First-principles data

Formula; Space group; System; Functional; Remark; Density of states within about 0.2 eV of the Fermi level [states/eV per atom]
rhombohedral Ti3Nb2Al2(0001) slab; R-3m; thickness t = 20.0 Å; AM05; -; 1.180
trigonal PdAuNiSn2(11-20) slab; P3m1; thickness t = 4.4 Å; LDA; doubtful; 0.594